According to PET-OMAD-S (machine-learned potential), triclinic K2Sn4SeS7 (P1) (+3% biaxial strain parallel to (010), zero out-of-plane strain) has a strain energy per atom of 6.373 meV per atom and an average in-plane stress (tensile positive) of 0.999 GPa. According to mBJ, tetragonal CsSrBi (P4/nmm) (pressurized to 1 GPa) (remark: doubtful) has a hole effective mass (harmonic mean over directions) of 1.273 m0.